First-principles data

compound & space group & method & screening parameter μ [Å⁻¹] \\
\hline
HgGa4As4S & R3m & a fit to the RPA's screening (on r²SCAN's bands) & 1.20 \\